Zr2Si (I4/mcm), Sn_{Si}, 1 of 8 replaced by r²SCAN -> substitution energy E_sub 1.22 eV
Pd2NiTe2 (Ibam), (010) surface plane, d_slab = 11.3 Å by GGA-PBEsol -> surface energy γ 0.28 J/m2
InGa2AlP4 (Pmm2), V_{Al} (q = 0), 32 atoms per supercell, pure elements as reference by GGA-PBEsol -> defect formation enthalpy ΔHf 4.73 eV
Ba2Pt3Zn6 (P-62m), (10-10) surface plane, d_slab = 13.5 Å by HSE (remark: doubtful: it includes the strain energy of another functional's geometry) -> surface energy γ 0.67 J/m2
ZnWO4, (001) surface slab, thickness ≈ 8 Å, indexed as {101} in the underlying tetragonal cell, S substituted for the outermost O by GW (G0W0 from r2SCAN) -> calculated Eg^dir 3.035 eV
Ga3Al2N2P3 (Cm), (010) surface plane, d_slab = 3.6 Å by PET-OMAD-S (machine-learned potential) -> surface energy γ 0.73 J/m2
Ca3Sc3ZnS8 (R-3m), Te substituting for S (6-fold site), 1 in 16 by HSE (remark: doubtful: it includes the strain energy of another functional's geometry) -> substitution energy E_sub 2.27 eV
CaInAlF6 (P312), La substituting for Ca, 1 in 6 by HSE -> substitution energy E_sub 1.29 eV
MnRu2As (Fm-3m) by r²SCAN -> magnetic moment 1.00 μB per atom
ScGeTe, (100) surface slab, thickness: approx. 10 Å, indexing: ordered cell, substitution: Se for outermost Te by r²SCAN (remark: doubtful: this method may have relaxed the cell to another structure than the given one) -> DOS within ~0.2 eV of EF 0.397 states/eV per atom
PtTe (R-3m), Al_{Pt}, 1 of 14 replaced by DFT-LDA -> DOS within ~0.4 eV of EF 0.483 states/eV per atom
BeCdO2 (I-42d), (110) surface plane, d_slab = 9.8 Å by HSE -> calculated Eg^dir 3.300 eV
Co2PtNiAl2 (P4mm), (110) surface plane, d_slab = 3.9 Å by r²SCAN -> magnetic moment 0.63 μB per atom
TiNi2Si3 (I4/mmm), (101) surface plane, d_slab = 11.0 Å by HSE -> DOS within ~0.2 eV of EF 0.277 states/eV per atom
CaZnIn (P31m), V_{Zn} (q = 0), periodic cell with 27 atoms by GGA-PBEsol -> DOS within ~0.4 eV of EF 0.528 states/eV per atom
Mg3YPd4 (P4/mmm), V_{Mg} (q = 0) (site 3 of 3), 32 atoms per supercell, pure elements as reference by GGA-PBEsol -> defect formation enthalpy ΔHf 2.69 eV
Hf4GeSi (P4/mcc) by GGA-PBEsol -> mean atomic volume 18.5 A^3/atom
Pd4Ag (Immm), (001) surface plane, d_slab = 13.8 Å by r²SCAN -> mean nearest-neighbour distance 2.720 Å, z_max − z_min of the slab's atomic positions 12.38 Å, shortest interatomic distance 2.696 Å
ZnMoN2 (P6_3mc), (11-20) surface plane, d_slab = 7.2 Å by GGA-PBEsol -> workfunction 3.93 eV
CaPt2ZnSi (P4/nmm), neutral Pt vacancy (5-fold site), 30-atom cell, from the pure elements by r2SCAN+SOC -> defect formation enthalpy ΔHf 2.39 eV
RhCoAl2 (Fm-3m) by SevenNet-l3i5 (machine-learned potential) -> bulk elastic modulus 206 GPa
pyroxene-type FeGeO3, (001) surface plane, d_slab = 10.0 Å by HSE -> highest spin magnetic moment among all atomic sites 3.580 Bohr magnetons
Mg2Pd3Sb (P-3m1), (10-10) surface plane, d_slab = 7.8 Å by GGA-PBEsol -> calculated VBM–CBM gap 0.00 eV
Ca3Cu7Zn2 (C2/m), V_{Cu} (q = 0) (6-fold site), periodic cell with 36 atoms by r2SCAN+D4 -> DOS within ~0.4 eV of EF 0.443 states/eV per atom
kesterite Cu2ZnSnSe4 (I-4), W_{Sn}, 1 of 5 replaced by r²SCAN -> lattice constant a 5.678 Å, c-axis length 11.35 Å, ⟨dNN⟩ (dopant site, 4-fold coordination) 2.440 Å, ΔV_atom/V_atom -0.976 %
Mo2S3Te (Pmc2_1), two-dimensional structure, number of layers: 2 by TASK -> calculated VBM–CBM gap 0.41 eV
Pd2Bi (P-62m) by GGA-PBEsol -> heat of formation -0.21 eV/atom
AgMnSe2 (R3m), (11-20) surface plane, d_slab = 7.3 Å by DFT-LDA (remark: not the ground state) -> magnetic moment 1.00 μB per atom
CdHgO2 (R-3m), (11-20) surface plane, d_slab = 5.2 Å by DFT-LDA -> surface energy γ 0.81 J/m2
In2Al4AsSb5 (P1), Zn_{In} (next to 1 As and 3 Sb), 1 of 4 replaced by SevenNet-0 (machine-learned potential) -> substitution energy E_sub -0.10 eV
Cu8Se (I4/mmm) by PET-MAD-S 1.6 (machine-learned potential) -> bulk elastic modulus 119 GPa
HfAuAl (P-6m2) by GGA-PBEsol -> DOS within ~0.2 eV of EF 0.506 states/eV per atom, average electron speed at the Fermi level 4.938 10⁵ m/s, VRH shear modulus G 73.40 GPa, Young's modulus (Voigt–Reuss–Hill average) 188.9 GPa, C11 266.7 GPa, C12 110.9 GPa